Crystal	Case	Method	Lower bound on the magnitude of the TS imaginary frequency [cm⁻¹]
α-cristobalite SiO<sub>2</sub>(101) slab with 4.9 single Si–OH groups per square nanometer of surface	reaction O-W(NtBu)2(NMe2)* + H2O + H2O → O-W(NtBu)2(OH)* + HNMe2 + H2O (co-reactant's ligand exchange; following O-H* + W(NtBu)2(NMe2)2 → O-W(NtBu)2(NMe2)* + HNMe2; the grafted W is bonded to one O of the surface), 1.63 nm² surface cell	r2SCAN+rVV10	258